According to r2SCAN+rVV10, one O atom on free-standing graphene with a four-atom hole (one C and its three neighbours) whose 6 rim atoms each carry one H (remark: not checked against measurements; roughly relaxed, and needn't be a minimum or a saddle) has an energy with respect to the isolated atom, constrained at the neck of the widest channel of -0.52 eV. According to r2SCAN molecular dynamics, a recoiling As atom in InGaAs2 (CuAu-ordered zinc blende structure, bonded to 2 Ga and 2 In, 144-atom cell at 0 K, kicked along [1 -0.47 -0.69], 56° from pointing at a bonded neighbour, on a line that passes 1.2 Å from the In atom 4.8 Å ahead, one trajectory after a recoil of 13.1 eV) has a PKA displacement at t = 6.9 fs of 0.40 Å, a PKA displacement at t = 8.88 fs of 0.51 Å, a PKA displacement at t = 12.93 fs of 0.73 Å, a PKA displacement at t = 19.25 fs of 1.07 Å, a PKA displacement at t = 28.09 fs of 1.51 Å and a PKA displacement at t = 39.73 fs of 2.06 Å. According to rev-vdW-DF2//r2SCAN+rVV10, the reaction H(surface) + 1/2 F2(g) → F(surface) + 1/2 H2(g) on H-terminated Ge(100)-(2×1), one H per dimer atom, after substituting F for 0.8 H per nm² (lateral cell area of 1.28 nm²) (remark: r2SCAN+rVV10 missed its lab check on metals) has an average reaction energy from zero to this coverage of -3.09 eV. According to harmonic transition-state theory on rev-vdW-DF2, the reaction Al(dmap)* → Al* + dmap* on Al-terminated θ-CuAl2(001) precovered with 2.7 dmap per nm² (1.83 nm² cell, dmap: 1-dimethylamino-2-propoxide) (remark: this method missed its lab check on clean surfaces' barriers; the surface itself rearranges; the layer rearranges into a higher form than its reference, and a lower one may exist; the search may have missed a lower arrangement of the layer; only an estimate, as no saddle converged; may be too fast, as any rise to the separated fragments isn't counted) has a log10 kf(200 °C) in s⁻¹ of 1.0, a log10 kf(300 °C) in s⁻¹ of 2.6 and a log10 kf(400 °C) in s⁻¹ of 3.7. According to r²SCAN, an O atom (bonded to 1 In and 2 Ga; 3.84 Å from the defect) at an O vacancy (charge 0; the missing O was bonded to 3 Ga; nearest metals Ga at 1.5 Å, Ga at 1.7 Å, Ga at 1.9 Å, Ga at 3.6 Å and Ga at 3.6 Å) in a-InGaO (In:Ga = 1:5) (remark: not checked against measurements; a learned potential made the glass; with the core hole its sign may differ) has an initial-state contribution to the O 1s binding energy shift from the average over O atoms in the defect-free film of -0.50 eV and an initial-state oxygen 1s core-electron binding energy minus that of the same atom without the defect of -0.13 eV. At the LAK on r2SCAN geometries level, an In atom (with a share of the trapped electrons; neighbours O at 2.16, 2.21 and 2.48 Å; nearest metal In at 2.97 Å; 3.63 Å from the defect) at an O vacancy holding one H (charge -1; as H on metal; the missing O was bonded to 1 In, 2 Ga and 1 Zn; nearest metals Ga at 1.8 Å, Ga at 2.2 Å, In at 2.5 Å, Ga at 3.0 Å and Zn at 3.2 Å) in amorphous In-Ga-Zn oxide (In:Ga:Zn = 3:2:1) (remark: such values missed their lab check, which had only other elements; a learned potential made the glass; it may ionize in a larger cell; metals trap two of the electrons, and in HSE06 such forms are almost never as stable as charge +1; includes a lasting rearrangement of the glass) shows a ¹¹⁵In NQCC (C_Q) of 333 MHz and an EFG asymmetry parameter η of 0.64. At the ωB97M-V/SMD//B3LYP-D4 level, the intermediate in the aqueous cleavage of the Si-Si bond of SiF3-SiH3 (a cluster model of silicon) by HF with H3O⁺ (3 further explicit waters, etchant at 1 mol/L, its parts already together, associative path; at this point: adduct) shows a bond order (Wiberg) of the Si–Si linkage to the departing fragment of 0.90, a net atomic charge of the silicon centre from intrinsic atomic orbitals of 1.68 e and an intrinsic atomic orbital (IAO) charge of the departing silicon of 0.29 e. According to PBEsol ΔSCF on r2SCAN+rVV10 geometries, an F atom (bonded to S; F-S 1.60 Å) of intact adsorbed SF4 on bare alpha-Al2O3 (0001) (surface coverage 0.73 nm⁻²) (remark: its lab check passed, but had no case like this; partly dissociated, with a bond stretched by over 18%; at best metastable, as a reacted form is lower; less sure, as electrons probably drifted into a level that the hole pulls down) has a F 1s binding energy (referenced to the vacuum level of the adsorbate-free surface, calibrated to one measured line) of 692.51 eV. According to harmonic transition-state theory on rev-vdW-DF2, the reaction Co(tmeda)Cl2* → Co(CH3N(CH3)CH2CHN(CH3)CH3)Cl2* + H* on Si-terminated CoSi2(111) precovered with 8.1 H per nm² (1.49 nm² cell, tmeda: tetramethylethylenediamine) (remark: this method missed its lab check on clean surfaces' barriers; the layer has a lower arrangement that the search missed; the barrier may be too low, as DFT didn't follow the whole path; may be too fast, as any rise to the separated fragments isn't counted) has a log10 γ (reaction probability per gas-phase collision with the surface, no blocking by the layer, 300 °C) of -0.1. According to r²SCAN, an N dangling bond (backed by two Si) with S in place of the N near the interface of Si3N4 on the polar faces of GaN (2.5 Å into the amorphous Si3N4 from interface 2, the N face, (000-1), of GaN against Si3N4) (remark: one site in one model; one charge is only metastable; the same calculation in HSE06 missed its lab check) has a Fermi level position above the GaN VBM where the stable charge state changes between 0 and -1 of 3.70 eV, a Fermi level position above the GaN VBM where the stable charge state changes between 0 and -2 of 3.67 eV and a Fermi level position above the GaN VBM where the stable charge state changes between -1 and -2 of 3.63 eV. According to r²SCAN, dimolybdenum carbide (Mo2C) in Pbcn (ζ-Fe2N-type structure (a < c < b), uniaxial tension along [010], other stresses relaxed) has a ρv² of the slowest elastic wave at 10% elongation of 89.3 GPa. According to PBEsol on HSE06 geometries, Al on Si's site next to Al on Si's site in ZrSiO4 in I41/amd (charge -1, spin 1/2, about Cs symmetry, nucleus: Zr with 8 O at 2.08 to 2.32 Å, 2.22 Å from the atom with the most spin) (remark: this charge is never the stable one; the isotropic part lacks core polarization) has a ⁹¹Zr anisotropic hyperfine coupling constant b (A∥ = a + 2b) of 0.30 MHz. At the r²SCAN level, an H atom (neighbours Zn at 1.61 Å (which has 3 O), Zn at 1.66 Å (3 O); nearest O at 2.54 and 2.55 Å) at an O vacancy holding one H (charge 0; as H on metal; the missing O was bonded to 2 In and 2 Zn; nearest metals Zn at 1.8 Å, Zn at 2.1 Å, In at 2.5 Å, In at 2.8 Å and In at 3.1 Å) in amorphous In-Zn oxide (In:Zn = 2:1) (remark: a learned potential made the glass; it may ionize in a larger cell; this form is never the stable one in HSE06) shows a site-projected s spin magnetisation (PAW sphere) of 0.009 electrons. According to PBEsol at r2SCAN's lattice, Ag on Zn's site next to interstitial Li in wurtzite ZnO in P63mc (charge +1, Cs symmetry, local vibrational mode: the 2nd highest of 5) (remark: its lab check passed, but had no case like this; may lie within the host's longitudinal optical band) has a harm. freq. of 579 1/cm. At the HSE06 on r2SCAN geometries level, an O atom (bonded to 3 Ga; 2.84 Å from the defect) at interstitial H (charge -1; as a hydroxyl; nearest metals Ga at 2.4 Å, Ga at 2.6 Å, Ga at 2.6 Å, Ga at 2.7 Å and Ga at 2.8 Å) in non-crystalline Ga2O3 (remark: such values missed their lab check; a learned potential made the glass; metals trap two of the electrons; includes a lasting rearrangement of the glass) shows a NQCC C_Q for ¹⁷O of 6.12 MHz. According to optB88-vdW//rev-vdW-DF2, the reaction Rh(EtCp)(chd)* → Rh(EtCp)* + chd* on Rh(211) precovered with 7.9 NH per nm² (1.78 nm² cell, chd: 1,3-cyclohexadiene) (remark: the same calculation in rev-vdW-DF2 missed its lab check on clean surfaces' barriers) has an activation barrier relative to the adsorbed reactant of 0.97 eV. At the r2SCAN+rVV10 level, Mg-doped tetragonal (P42/nmc) Hf0.25Zr0.75O2 with Mg on 3.12% of cation sites and compensating vacancies on 1.56% of O sites (relaxed lattice parameters and positions (zero stress), one Zr24Hf7MgO63 SQS, no configurational averaging) (remark: this method missed its lab check) shows an E − E_Pca2_1 of 26.2 meV per formula unit. According to r²SCAN, a Ga atom (with a share of the trapped electrons; neighbours O at 1.84, 1.89 and 1.94 Å; nearest metal In at 2.55 Å; 1.39 Å from the defect) at an O vacancy (charge 0; the missing O was bonded to 2 In and 1 Ga; nearest metals Ga at 1.4 Å, In at 2.1 Å, In at 2.5 Å, Ga at 2.9 Å and Ga at 3.3 Å) in a-InGaO (In:Ga = 1:2) (remark: such values missed their lab check; a learned potential made the glass) has a C_Q(⁷¹Ga) of -19.6 MHz and an EFG asymmetry parameter η of 0.26. At the r2SCAN on HSE06 geometries level, a Rh-on-Zr substitution in m-zirconia (charge +2, spin 3/2, about C1 symmetry, nucleus: O with 3 Zr at 2.06 to 2.14 Å, 5.25 Å from the atom with the most spin) (remark: a lower, rearranged state exists) shows a N↑ − N↓ in the atom's Voronoi cell of 0.072 electrons. According to r²SCAN, an In atom (with a share of the trapped electrons; neighbours O at 2.15, 2.20, 2.22, 2.32 and 2.48 Å; nearest metal In at 2.82 Å; 3.98 Å from the defect) at interstitial H (charge -1; as a hydroxyl; nearest metals In at 2.5 Å, In at 2.6 Å, In at 2.7 Å, In at 2.8 Å and In at 2.9 Å) in non-crystalline In2O3 (remark: such values missed their lab check, which had only other elements; a learned potential made the glass; it may ionize in a larger cell; metals trap two of the electrons, and in HSE06 such forms are almost never as stable as charge +1; includes a lasting rearrangement of the glass) has a ¹¹⁵In NQCC (C_Q) of 296 MHz and an EFG asymmetry parameter η of 0.75. According to PBEsol on HSE06 geometries, a Zr-on-Al substitution complexed with a C-on-N substitution in wurtzite aluminum nitride (q = -1, S = 1/2, approximate Cs symmetry) has a net spin magnetization summed over all Al sites of 0.32 electrons, a net spin magnetization summed over all C sites of 0.03 electrons, a net spin magnetization summed over all N sites of 0.28 electrons and a net spin magnetization summed over all Zr sites of 0.37 electrons. According to ωB97M-V//ωB97X-D3(BJ), the gas-phase addition WOCl4 + HF → W(OH)Cl4F (remark: not checked against measurements) has a molar reaction enthalpy ΔrH at T = 298 K of 0.6 kJ mol⁻¹, a ΔG_rxn (100 °C, 1 bar) of 47.6 kJ mol⁻¹, a ΔG_rxn (200 °C, 1 bar) of 60.3 kJ mol⁻¹, a ΔG_rxn (300 °C, 1 bar) of 73.0 kJ mol⁻¹ and a ΔG_rxn (400 °C, 1 bar) of 85.5 kJ mol⁻¹. According to r2SCAN + Landauer transport, Ti at the Σ3 (111)[1-10] STGB of W (bcc) (replacing W, 2.87 solute atoms per nm²) (remark: this method missed its lab check on pure metals' clean boundaries; the solute hardly binds there; the solute's site lies off the boundary plane; the functionals differ widely on the added resistance; may not be converged) has a change in specific resistance relative to the clean grain boundary of -0.020 fΩ m², an area-normalized resistance of 1.45 fΩ m², a R̄ of 55.1 % and a Landauer conductance divided by cross-sectional area of 0.3792 ×10¹⁵ S/m². At the r2SCAN+rVV10 level, a T-phase (P42/nmc) Hf0.5Zr0.5O2 (101) film with 6 layers of metal ions and vacuum on both sides ((hkl) relative to a 3.6 Å × 3.6 Å × 5.2 Å cell, planes alternately Hf and Zr, adsorbate-free, 1 Be on Hf sites with 1 V_O per 45 Å² cell, dopants in the first cation layer) (remark: not checked against measurements; the doped film is only metastable; the k-mesh can miss a band edge) shows an IP (surface near the dopants) of 6.53 eV, an ionisation energy of the far face of 6.62 eV, an EEA at the dopant-side face of 2.68 eV, an electron affinity χ on the far side of the film of 2.77 eV and a calculated electronic band gap (counting any surface states) of 3.85 eV. At the transition-state theory on PBE0-D3(BJ) level, the gas-phase reaction Zr(OtBu)4 + NH3 → Zr(NH2)(OtBu)3 + tBuOH (remark: not checked against measurements; the saddle lies below the separated products; the barrier from the reactants' complex may be much higher) shows a log10(k_obs/s⁻¹) under pseudo-first-order conditions, 100 Pa co-reactant, 400 °C of -2.5. At the r2SCAN-D4//ωB97X-D3(BJ) level, the gas-phase dissociative ionization e⁻ + AsMe2(NEt2) → AsMe(NEt2)⁺ + CH3 + 2 e⁻ (remark: not checked against measurements) shows a 0 K thermochemical threshold energy of 8.53 eV. According to r²SCAN, Hf0.5Zr0.5O2 in the orthorhombic Pbcn structure with 6.25% Sr and 12.5% Ta substitution on the cation sublattice (relaxed lattice parameters and positions (zero stress), one Hf13Zr13Ta4Sr2O64 SQS, no configurational averaging) (remark: not checked against measurements) has a shortest axis of the pseudocubic unit cell of 4.963 Å, an intermediate edge length of the pseudocubic cell of 5.236 Å and a max(apc, bpc, cpc) of 5.710 Å. According to PBEsol with spin-orbit coupling, SnS-type Janus monolayer SnGeSe2 having Ge–Se atoms on the top face and Sn–Se atoms on the bottom face (initialized with a polar distortion and relaxed) (remark: not checked against measurements) has a valence band maximum relative to the vacuum above, at 0.80 of the way from Γ to X of -4.557 eV and a conduction band edge at a fraction 0.85 of the path from Γ to Y with respect to the vacuum level above the slab of -3.784 eV. According to transition-state theory on r2SCAN+rVV10, the ligand transfer F* + SiCl4 → Cl* + SiFCl3, which hands Cl to a top Zr atom (originally bonded to 6 F; already with 1 Cl in place of as many F) on β-ZrF4(100) (1.54 nm² cell) (remark: this method missed its lab check on barriers) has a log10 of the rate per vacant site in s⁻¹ for barrier crossing from the gas phase, 1 Torr and 150 °C of -4.3, a log10 of the rate per vacant site in s⁻¹ for barrier crossing from the gas phase, 1 Torr and 250 °C of -3.5, a log10 of the rate per vacant site in s⁻¹ for barrier crossing from the gas phase, 1 Torr and 350 °C of -2.8, a log10 of the first-order rate constant in s⁻¹ for reaction of the adsorbed reactant at 150 °C of 1.2, a log10 of the first-order rate constant in s⁻¹ for reaction of the adsorbed reactant at 250 °C of 3.2 and a log10 of the first-order rate constant in s⁻¹ for reaction of the adsorbed reactant at 350 °C of 4.5. At the HSE06 level, C on O's site next to Ta on Hf's site in HfO2 in Pca21 (charge 0, spin 1/2, on the O site with 3 Hf at a mean 2.10 Å, about C1 symmetry, nucleus: O with 3 Hf at 2.14 to 2.24 Å and 1 Ta at 2.21 Å, 2.74 Å from the atom with the most spin) (remark: this charge is never the stable one; the electron may be partly the host's own) shows a smallest-magnitude principal value of the ¹⁷O hyperfine tensor of -15.1 MHz, an intermediate-magnitude principal value of the ¹⁷O hyperfine tensor of -15.2 MHz, a ¹⁷O HFC principal value Aii (greatest in magnitude) of -33.3 MHz and a core-polarisation term of the isotropic ¹⁷O HFCC of 4.40 MHz. At the r²SCAN level, one Br atom captured by the Ru monovacancy in ruthenium aluminide (RuAl) in Pm-3m (remark: not checked against measurements; the small cell strains the interstitial, raising its energy) shows a log10 of the vacancy-to-host-atom ratio at which half of the bromine is trapped at 100 °C of -71.6, a log10 of the vacancy-to-host-atom ratio at which half of the bromine is trapped at 400 °C of -40.2 and a log10 of the vacancy-to-host-atom ratio at which half of the bromine is trapped at 800 °C of -25.7. According to optB88-vdW on rev-vdW-DF2 geometries, an ordered monolayer of the silanetriol C7H10O3Si (O-H* + R-Si(OH)3 → O-Si(OH)2R* + H2O, R = benzyl) on 4H-SiC(0001), with one OH on each top Si atom (remark: not checked against measurements; on the hexagonally stacked one of this polytype's two terraces; the silanes aren't cross-linked; a small difference, which magnifies errors) has a differential reaction energy per molecule from 3.49 to 4.07 molecules/nm² (negative = favorable) of -0.3 eV and a differential reaction energy per molecule from 4.07 to 4.88 molecules/nm² (negative = favorable) of 3.2 eV.